First-principles data

Task: estimate the r2SCAN meta-GGA result for orthorhombic SnCu₂S₃ in Cmc2₁, No. 36.
Answer: N_3d(EF) of Cu in states/(eV·Cu atom) 0.005, N_5s(EF) of Sn in states/(eV·Sn atom) 0.00, N_5p(EF) of Sn in states/(eV·Sn atom) 0.00 and N_3p(EF) of S in states/(eV·S atom) 0.003

Q: What does r2SCAN meta-GGA give for orthorhombic CrNaAsO in Pmma, No. 51?
A: The N_3d(EF) of Cr in states/(eV·Cr atom) is 0.64, the N_4s(EF) of As in states/(eV·As atom) is 0.010, the N_4p(EF) of As in states/(eV·As atom) is 0.35 and the N_2p(EF) of O in states/(eV·O atom) is 0.21.